First-principles data

DFT (r2SCAN) predicts that tetragonal LaRuIrGa2 (I-4m2) has a resistivity at 300 K of 51.1 μΩ cm.

DFT-PBEsol predicts that tetragonal ScAlN2 (P-4m2) has a computed smallest direct gap of 2.845 eV.

vdW-DF2 gives orthorhombic Fr2Cs2CuBr3 (Cmmm) a volume of 52.8 Å³ per atom.

DFT-PBEsol predicts that tetragonal digallium pentatelluride (I4/m) (uniaxially strained by +1.2% along [001]) has a lowest optical phonon at the zone centre (negative if imaginary) of 58.94 cm⁻¹.